Crystal, Space group, Functional, Volume [Å³/atom]
K2TlCl3, Immm, PET-OMAD-S (machine-learned potential), 31
triclinic NiCu₆, No. 2, EAM (force field), 12